With r2SCAN meta-GGA, we obtain for Cd1 Cu2 Se4 Si1 (I-42m) an elastic shear modulus of 26 GPa and a Young's modulus of elasticity of 69 GPa.
Calculations on Ge1 Se2 Sn1 (R3m) (temperature: 900, bands: hse06, carriers: electrons, doping: 19) with r2SCAN's bands fitted to HSE06's (with spin-orbit coupling) yield a band gap used in the calculation (HSE06 with spin-orbit coupling) of 0.69 eV.
Calculations on Al1 B2 O6 Sc1 (R-3) with r2SCAN meta-GGA yield a r2SCAN high-frequency relative permittivity of 3.37.
Calculations on In3 Li3 Pd2 Pt2 Sn1 Ti4 (Cm) with HSE06 with spin-orbit coupling yield a calculated VBM–CBM gap of 0.95 eV.